Σ3 (112)[1-10] symmetric tilt grain boundary of CsCl-structured RuAl with substitutional Co on Ru sites, solute coverage 1.15 atoms/nm² by DFT (r2SCAN) (remark: the functionals differ on the solute's moment) => cobalt solute magnetic moment 1.72 μB
Co at a (11-24)[1-100] STGB in hcp Ru, on Ru sites, solute coverage 3.1 atoms/nm² by DFT-PBEsol (remark: the functionals differ on the solute's moment) => cobalt solute magnetic moment 0.27 μB
Co-decorated Σ9 (221)[1-10] symmetric tilt grain boundary in fcc Cu, on Cu sites, solute coverage 1.3 atoms/nm² by DFT (LDA) (remark: the solute's site lies off the boundary plane) => cobalt solute magnetic moment 1.01 μB